Simulation summary

Q: What does r²SCAN give for the (112) surface of TiRh4Ga3 in P4/mmm (ending in TiRh4Ga3 over TiRh4Ga3)?
A: The direction-averaged surface stress (tensile positive) is 3.8 N/m.

Q: What does r²SCAN give for a (100)-oriented B2 Mg3 O8 Pt1 surface in C2/m (O termination above Mg, O and B)?
A: The direction-averaged surface stress (tensile positive) is 2.1 N/m.

Q: What does r²SCAN give for a (010)-oriented Ba3 O7 Pt2 surface in Cc (BaO termination above BaPt)?
A: The direction-averaged surface stress (tensile positive) is 0.7 N/m.

Task: estimate the r²SCAN result for a (100)-oriented Co1 Dy1 In5 surface in P4/mmm (half a plane of In termination above DyCoIn2).
Answer: direction-averaged surface stress (tensile positive) 1.9 N/m

Q: What does r2SCAN+rVV10 give for the (100) surface of BaAg2BiP in P4/nmm (ending in BaAg2BiP over BaAg2BiP)?
A: The direction-averaged surface stress (tensile positive) is 1.3 N/m.

Task: estimate the r²SCAN result for a (110)-oriented rocksalt ScS surface in Fm-3m (ScS termination above ScS).
Answer: direction-averaged surface stress (tensile positive) 1.3 N/m

Task: estimate the r2SCAN+rVV10 result for a (110)-oriented Se3 Zr1 surface in Cmcm (Se termination above Zr).
Answer: direction-averaged surface stress (tensile positive) 0.3 N/m

Task: estimate the r2SCAN+rVV10 result for a (001)-oriented S1 Sb4 Y5 surface in I4/m (S1 Sb4 Y5 termination above S1 Sb4 Y5).
Answer: direction-averaged surface stress (tensile positive) 1.2 N/m

Task: estimate the r2SCAN+rVV10 result for the (11-1) surface of VPS4 in C2/m (ending in S over S, P and V).
Answer: direction-averaged surface stress (tensile positive) 0.3 N/m

Q: What does r²SCAN give for a (010)-oriented Cs2 In2 O16 Te6 surface in P-1 (Te termination above O)?
A: The direction-averaged surface stress (tensile positive) is 0.3 N/m.

Q: What does r²SCAN give for the (101) surface of BeGeN2 in I-42d (ending in half a plane of N over Be)?
A: The direction-averaged surface stress (tensile positive) is -0.2 N/m.

Q: What does r²SCAN give for the (10-10) surface of SrPd2Cu3 in P6/mmm (ending in half a plane of SrCu over Pd)?
A: The direction-averaged surface stress (tensile positive) is 1.2 N/m.

Q: What does r²SCAN give for a (101)-oriented Cr3 Si4 surface in I4/mmm (Si termination above Cr, Si, Cr, Si and Cr)?
A: The direction-averaged surface stress (tensile positive) is 2.4 N/m.

Task: estimate the r²SCAN result for the (101) surface of BaAu2Al in Pnma (ending in Ba over Au).
Answer: direction-averaged surface stress (tensile positive) 0.5 N/m

Task: estimate the r²SCAN result for a (100)-oriented Be22 W1 surface in Fd-3m (half a plane of Be termination above Be).
Answer: direction-averaged surface stress (tensile positive) 2.2 N/m

Q: What does r²SCAN give for a (0001)-oriented Ba9 N2 Sn3 surface in P-3m1 (Sn termination above 3 Ba)?
A: The direction-averaged surface stress (tensile positive) is 0.4 N/m.

Task: estimate the r²SCAN result for a (100)-oriented In4 Ir1 La1 surface in Cmcm (In4 Ir1 La1 termination above In4 Ir1 La1).
Answer: direction-averaged surface stress (tensile positive) 1.5 N/m

Task: estimate the r²SCAN result for a (101)-oriented B2 Fe5 P1 surface in I4/mcm (half a plane of P termination above Fe).
Answer: direction-averaged surface stress (tensile positive) 2.5 N/m

Q: What does r²SCAN give for a (100)-oriented Fe2 Hf1 Si2 surface in Pbcm (Si termination above Fe)?
A: The direction-averaged surface stress (tensile positive) is 3.6 N/m.

Q: What does r²SCAN give for a (010)-oriented Hf1 N6 Zr5 surface in C2/m (Zr2N2 termination above HfZrN2)?
A: The direction-averaged surface stress (tensile positive) is 1.4 N/m.

Task: estimate the r²SCAN result for a (111)-oriented cubic Laves phase SrPd2 surface in Fd-3m (half a plane of Pd termination above Sr).
Answer: direction-averaged surface stress (tensile positive) 2.2 N/m

Task: estimate the r2SCAN+rVV10 result for the (001) surface of La5AuSe4 in Immm (ending in half a plane of LaAu over LaSe).
Answer: direction-averaged surface stress (tensile positive) 0.7 N/m

Task: estimate the r²SCAN result for a (103)-oriented La3 N6 Nb2 surface in I4/mmm (La termination above 2 N).
Answer: direction-averaged surface stress (tensile positive) 2.1 N/m

Task: estimate the r²SCAN result for the (112) surface of TbAg2Si2 in I4/mmm (ending in Si over TbAg2).
Answer: direction-averaged surface stress (tensile positive) 1.5 N/m

Q: What does r²SCAN give for a (0001)-oriented Ge6 Mn6 Y1 surface in P6/mmm (half a plane of Ge termination above Ge)?
A: The direction-averaged surface stress (tensile positive) is 1.0 N/m.

Q: What does r²SCAN give for a (10-10)-oriented Mg3 Pt1 Y3 Zn2 surface in P-62m (Y termination above Zn)?
A: The direction-averaged surface stress (tensile positive) is 0.1 N/m.

Q: What does r²SCAN give for the (110) surface of PdGa in P213 (ending in Ga over PdGa)?
A: The direction-averaged surface stress (tensile positive) is 1.5 N/m.

Task: estimate the r2SCAN+rVV10 result for a (10-10)-oriented Pb1 Se1 surface in P6_3mc (Se termination above 2 Pb).
Answer: direction-averaged surface stress (tensile positive) 0.7 N/m

Q: What does r²SCAN give for a (01-12)-oriented Cu1 Si64 surface in R-3m (16 Si termination above 16 Si and Cu)?
A: The direction-averaged surface stress (tensile positive) is 0.4 N/m.

Task: estimate the r²SCAN result for a (100)-oriented Ta1 W1 surface in P4/nmm (Ta1 W1 termination above Ta1 W1).
Answer: direction-averaged surface stress (tensile positive) 2.6 N/m

Q: What does r²SCAN give for the (100) surface of Mg5Zn in P4/mmm (ending in half a plane of Mg2Zn over 3 Mg)?
A: The direction-averaged surface stress (tensile positive) is 0.7 N/m.

Task: estimate the r²SCAN result for a (100)-oriented half-Heusler MgPdSb surface in F-43m (half a plane of Pd termination above MgSb).
Answer: direction-averaged surface stress (tensile positive) 0.5 N/m